First-principles data

RPBE on r²SCAN+rVV10 geometries run on single Ti atom on unsupported 1H-phase MoSe2 monolayer with a Mo vacancy and three of the Se atoms bonded to it also missing, cut from the upper face (remark: the same calculation in r2SCAN+rVV10 missed its lab check) finished: adsorption energy at the most stable site, relative to the isolated atom (positive = bound) = 6.37 eV, transition-state energy for penetration relative to the free atom = -5.23 eV, ΔE_min (ref. adatom on pristine sheet) = -4.78 eV, ETS for penetration vs. adatom on the pristine sheet = -3.63 eV
HSE06+rVV10 on r²SCAN+rVV10 geometries run on one Mo atom on free-standing graphene with a divacancy whose 4 rim atoms are replaced by N (remark: the same calculation in r2SCAN+rVV10 missed its lab check) finished: adsorption energy at the most stable site, relative to the isolated atom (positive = bound) = 6.27 eV, transition-state energy for penetration relative to the free atom = -6.07 eV, ΔE_min (ref. adatom on pristine sheet) = -6.01 eV, ETS for penetration vs. adatom on the pristine sheet = -5.81 eV